| crystal | system | functional | remark | result |
|---|---|---|---|---|
| amorphous HfO2 with 6.7 × 10¹⁴ F atoms/cm² | reaction Hf(NMe2)4 → Hf(NMe2)3* + NMe2* (Hf(NMe2)4 = tetrakis(dimethylamido)hafnium), 1.19 nm² surface unit cell | r2SCAN+rVV10 | not checked against measurements; one patch of a glass that a learned potential made; the slab has a lower form | reaction energy from the separated reactants to the adsorbed products -3.01 eV |
| bare TiN(100) surface | reaction MoO2(acac)2 → C10H13MoO6* + H* (by C-H scission, on the surface's metal atoms; MoO2(acac)2 = bis(acetylacetonato)dioxomolybdenum) at a full inhibitor layer of aniline (bound by aniline → C6H6N* + ½ H2; 4.5 per nm²), less one molecule per cell,, 1.78 nm² surface unit cell, gas-phase pressure of 10 Pa | transition-state theory on optB88-vdW//r2SCAN+rVV10 | not checked against measurements; from a constrained structure, not a true saddle; its electronic state is in doubt; other bonds change too; with estimated vibrations | log10 k_fwd (k_fwd in s⁻¹, adsorbed reactant) at 250 °C 0.5 |
| amorphous SiO2 surface with an OH density of 4.1 nm⁻² | reaction O-H* + Ir(MeCp)(chd) → O-Ir(MeCp)(chd·H)* (Ir(MeCp)(chd) = (1,3-cyclohexadiene)(methylcyclopentadienyl)iridium) at a full inhibitor layer of (dimethylamino)trimethylsilane (bound by SiMe3(NMe2) + H* → SiC3H9* + C2H7N; 2.8 per nm²), less one molecule per cell,, 1.45 nm² surface unit cell, gas-phase pressure of 10 Pa | transition-state theory on optB88-vdW//r2SCAN+rVV10 | not checked against measurements; one patch of a glass that a learned potential made; the slab has a lower form; with estimated vibrations | log10 k_fwd (k_fwd in s⁻¹, adsorbed reactant) at 250 °C -7.7 |
| clean tungsten (110) surface | reaction Hf(NO3)4 → HfN4O12* (with its ring open) at a full inhibitor layer of aniline (bound by aniline → C6H6N* + ½ H2; 2.7 per nm²), 1.48 nm² surface unit cell, gas-phase pressure of 10 Pa | transition-state theory on optB88-vdW//r2SCAN+rVV10 | not checked against measurements; from a constrained structure, not a true saddle; the inhibitors move aside, over an unknown barrier; with estimated vibrations | log10 of the backward rate constant (s⁻¹) at 250 °C -8.7; log10 γ (γ = reaction probability per collision) at 250 °C 0.0 |